Q: What does DFT-LDA give for Si2SO3 (space group No. 5) (ordering with C2 symmetry, 38% of pairs unlike) (remark: doubtful: it includes the strain energy of another functional's geometry)?
A: The energy per atom referenced to the C2-ordered phase with 54% unlike pairs is -21.28 meV/atom.